First-principles data

crystal & symmetry & system & functional & remark & result \\
\hline
the gas-phase abstraction Nb(CH3)3Cl2 + OH → Nb(CH2)(CH3)2Cl2 + H2O & - & - & CCSD(T)//ωB97X-D3(BJ) & the same calculation in ωB97M-V missed its lab check on activation energies; its basis overbinds saddles with such heavy atoms, so the barrier is probably too low & enthalpy barrier at 298 K with respect to the free reactants on the doublet potential energy surface -1.8 kJ mol⁻¹ \\
Ni(CH$_{2}$CHCH$_{2}$)$_{2}$/NiAl(110) adsorption system (Al/Ni-terminated, precovered with 22.4 Ni atoms nm⁻²) & - & simulation cell of 0.94 nm² in the surface plane & rev-vdW-DF2 & this method missed its lab check on clean surfaces; the surface itself rearranges; the layer rearranges into a higher form than its reference, and a lower one may exist; an adsorbed state may be short-lived; it binds differently on the clean surface & coverage-induced change in adsorption energy from the clean surface (positive if weaker) -2.40 eV \\
the reaction H2O* → OH* + H* on Ru(0001) precovered with 3.1 Me-amd per nm² & - & 1.59 nm² cell, Me-amd: N,N'-dimethylacetamidinate & rev-vdW-DF2 & - & d(O–H) at the transition state for the bond being cleaved 1.41 Å; rigid-slab imaginary frequency at the first-order saddle point, given as a positive number 1073 cm⁻¹; total net Bader charge of the adsorbed species in the TS geometry -0.40 e; ZPE correction to the forward barrier -0.19 eV \\
ordered Ga$_{0.875}$Al$_{0.125}$As & F$\bar{4}$3m & niobium substituting for aluminum (Nb$_{Al}$), chemically ordered alloy & r2SCAN with HSE06 band edges & spin-orbit coupling matters here, and is left out; less sure for a partly filled d or f shell; a charge may not be stable & (2+/+) thermodynamic transition level above the valence band edge 0.00 eV; (2+/+) thermodynamic transition level below the conduction band edge 1.48 eV \\
non-crystalline In-Ga oxide of metal composition In:Ga = 1:2 & - & O atom (neighbours Ga at 1.86 Å (which has 5 O), Ga at 1.93 Å (5 O), In at 2.44 Å (6 O); 2.87 Å from the defect) at an O vacancy (charge +2; the missing O was bonded to 1 In and 2 Ga; nearest metals Ga at 2.1 Å, Ga at 2.4 Å, Ga at 2.8 Å, In at 3.2 Å and Ga at 3.4 Å) & r2SCAN ΔSCF & not checked against measurements; a learned potential made the glass; includes a lasting rearrangement of the glass; without the cell's charged background, about 0.2 eV higher per unit of positive charge & O 1s binding energy relative to the average for oxygen in the defect-free film -0.58 eV \\
hydroxylated ($\bar{1}$11)-oriented monoclinic HfO$_{2}$ surface with 2.3 × 10¹⁴ terminal and 2.3 × 10¹⁴ bridging OH per cm² & - & band of the antisymmetric Mo-F stretch of F bonded to Mo (one mode per cell) at the reacting site after the step O-H* + MoF6 → O-MoF5* + HF, lateral cell size 1.3 nm² & rev-vdW-DF2 & such values missed their lab check in r2SCAN+rVV10; other bonds also changed, which the equation doesn't show; the product may have lower forms & harmonic frequency ω 621 cm⁻¹ \\
Zr on Hf's site in amorphous Hf41Si11N48 & - & mean over sites & DFT (r2SCAN) & a learned potential made the glass & net atomic charge of Zr from Bader analysis 1.93 e; V$_{Bader}$(Zr) 12.9 Å³; Zr magnetic moment 0 Bohr magnetons; nearest-neighbor distance of Zr 2.15 Å \\
the gas-phase silylation CrO2Cl2 + Si2Cl6 → CrO2(SiCl3)Cl + SiCl4 & - & - & r2SCAN-D4//ωB97X-D3(BJ) & not checked against measurements & singlet TS enthalpy relative to isolated reactants (T = 298 K) 213.0 kJ mol⁻¹ \\
cubic ZnS (F-43m) with Cl on 6.25% of the S sites (1.6×10²¹ cm⁻³) & - & periodic array of neutral dopants, at the undoped r2SCAN lattice, no spin-orbit coupling & LAK on r2SCAN geometries & not checked against measurements & rms electron–impurity matrix element times supercell volume at momentum transfer 1.17 Å⁻¹, 1.21 eV from the band edge 42 eV Å³ \\
bond-breaking step CH$_{3}$OH* → CH$_{3}$* + OH* on C54-TiSi$_{2}$(131) (a < b < c) terminated in Si/Ti & - & - & RPBE//rev-vdW-DF2 & not checked against measurements & ΔE of reaction with adsorbates at infinite separation -1.12 eV \\
am-Ga$_{2}$O$_{3}$ & - & Ga atom (bonded to 4 O; 3.25 Å from the defect) at an O vacancy (charge +2; the missing O was bonded to 3 Ga; nearest metals Ga at 1.6 Å, Ga at 2.5 Å, Ga at 2.7 Å, Ga at 3.2 Å and Ga at 3.3 Å) & DFT (r2SCAN) & not checked against measurements; a learned potential made the glass; without the cell's charged background, about 0.2 eV higher per unit of positive charge; with the core hole its sign may differ & ΔE$_{B}$(Ga 1s, initial state) with respect to the pristine-film Ga average -0.48 eV; initial-state Ga 1s core-level binding energy shift relative to the same atom in the defect-free structure -0.29 eV \\
non-crystalline Ga-Zn oxide of metal composition Ga:Zn = 1:5 & - & O atom (bonded to 1 Ga and 3 Zn at 1.82 to 2.13 Å), quenched structure 3, no defects & r2SCAN with semicore states & such values missed their lab check; a learned potential made the glass & ¹⁷O quadrupole coupling C_Q (eQV_zz/h) -1.73 MHz \\
the gas-phase oxidative addition Ir(Me-amd)(CO)2 + CH3CH2I → Ir(Me-amd)(C2H5)I(CO)2 & - & Me-amd: N,N'-dimethylacetamidinate & PBE0-D3(BJ)//ωB97X-D3(BJ) & the same calculation in ωB97M-V missed its lab check on activation energies; backside and radical paths weren't searched & singlet TS enthalpy relative to isolated reactants (T = 298 K) 149.0 kJ mol⁻¹ \\
the second transition state in the aqueous cleavage of the Si-C bond of Si(OH)3-CH2F (a cluster model of a low-k film, as made or after a plasma) by HF & - & 3 further explicit waters, etchant at 1 mol/L, associative path; at this point: Si-C breaks and H transfer & ωB97M-V/SMD//B3LYP-D4 & - & Si-C Wiberg bond order (bond to the leaving group) 0.29; intrinsic atomic orbital partial charge on the central silicon atom 1.91 e; IAO atomic charge on the departing C atom -0.42 e \\
layered hexagonal (held flat) AlN with In on 8.33% of the cation sites and Y on 8.33% of the cation sites & - & stress-free, one quasi-random Al40In4Y4N48 cell & r2SCAN+rVV10 & - & volume/cation 21.45 Å³; axial ratio c/a 1.282 \\
hexagonal lanthana & P$\bar{3}$m1 & interstitial palladium atom (Pd$_{i}$) & DFT (r2SCAN) & the spin is unsure; a lower state may be missing & unpaired-spin count for q = -2 0.0 \\
H-precovered Rh(111) (5.1 H per nm²) with adsorbed Rh(CH$_{2}$CHCH$_{2}$)$_{3}$ & - & simulation cell of 1.57 nm² in the surface plane & rev-vdW-DF2 & - & net charge of the adsorbed species by Bader analysis 0.16 e; adsorption-induced work function change -1.14 eV \\
GaN & F-43m & in tension along [110], other stresses relaxed & DFT-PBEsol & - & true stress σ at a tensile strain of 1% 2.72 GPa; true stress σ at a tensile strain of 2.5% 6.57 GPa; true stress σ at a tensile strain of 5% 12.3 GPa; true stress σ at a tensile strain of 7.5% 17.4 GPa; true stress σ at a tensile strain of 10% 21.6 GPa; true stress σ at a tensile strain of 12.5% 25.1 GPa \\
Bi-doped In$_{2}$O$_{3}$ (Ia-3, 6.25% of In sites substituted, 1.9×10²¹ cm⁻³) & - & ordered array of neutral impurities, 6 nearest-neighbor O, pure host's r2SCAN lattice, local symmetry -3, spin-orbit coupling neglected & HSE06 on r2SCAN geometries & not checked against measurements; another form is close in energy, and other methods may prefer it & computed VBM-referenced mean energy of the in-gap impurity band (IB) 1.22 eV; computed bottom of the impurity band in the band gap, measured from the valence band maximum 0.81 eV; computed upper edge of the in-gap impurity band relative to the VBM 1.29 eV; proportion of in-gap impurity band states occupied by electrons 100 %; weight of the in-gap impurity states on the Bi site 27 %; percentage of the dopant-induced band in the gap residing on the atoms next to bismuth 59 % \\
Mo(110) clean surface & - & reaction AlMe2(OiPr) → AlMe(OiPr)* + Me* (dissociative adsorption), 1.12 nm² slab cell & r2SCAN+rVV10 & this method missed its lab check on barriers; a higher saddle may lie on the way; the saddle covers only a later part of the step; the saddle covers only part of the step & reverse activation barrier E$_{a}$(rev) 0.31 eV \\
H_i near the SiO$_{2}$/4H-SiC(0001) and (000-1) interfaces (structure model 3) & - & 1.7 Å into the 4H-SiC from interface 1, the Si face, (0001), of 4H-SiC against SiO2, bonded to 1 C at charge +1, bonded to 3 Si at charge -1, Fermi level at the VBM of 4H-SiC, against H2 molecules & hybrid DFT (HSE06) & one site in one model; not checked against measurements & defect formation energy in charge state +1 0.09 eV; defect formation energy in charge state 0 2.54 eV; defect formation energy in charge state -1 3.99 eV \\
carbon substituting for oxygen together with added hydrogen near the amorphous SiO$_{2}$/amorphous InGaZnO$_{4}$ interface & - & at a depth of 2.2 Å in amorphous InGaZnO$_{4}$ from interface 2 & DFT (r2SCAN) & one site in one model; includes a wider rearrangement of the stack; an unsure charge correction; the passivant doesn't stay bonded at the defect; not checked against measurements & reaction energy of passivation with H$_{2}$ as the atomic reservoir, E$_{F}$ at midgap of amorphous InGaZnO$_{4}$ (negative if exothermic) -1.07 eV \\
interstitial O atom in the vicinity of the a-Al$_{2}$O$_{3}$/a-InGaZn$_{4}$O$_{7}$ interface & - & within amorphous Al$_{2}$O$_{3}$, 4.4 Å off interface 1, attached to 3 Al in charge state q = +2, to 4 Al in charge state q = -2 & hybrid DFT (HSE06) & one site in one model; the glass itself may hold the carrier; includes a wider rearrangement of the stack; the defect moves or rebonds away from this site; not converged with the cell's size; its depth differs with its charge; this method missed its lab check; includes rebonding & total mass-weighted displacement, +2/+1 16.5 amu^½ Å \\
pristine surface of amorphous Al$_{2}$O$_{3}$ & - & surface O atom (bonded to 2 Al, and to Si of the adsorbate; 0.1 Å above the adsorbate-free surface's top heavy atom) beside reacted SiH2Cl2 (split into ClH2Si (on O) and Cl (on Al)), coverage 0.90 × 10¹⁴ cm⁻² & PBEsol ΔSCF on r2SCAN+rVV10 geometries & its lab check passed, but had no case like this; one small patch, and a learned potential made the glass; other products may be lower & E$_{B}$(O 1s) (adsorbate-free surface E$_{vac}$ = 0, calibrated to one experimental line) 538.16 eV; O 1s relative binding energy (substrate line set to zero) 1.27 eV \\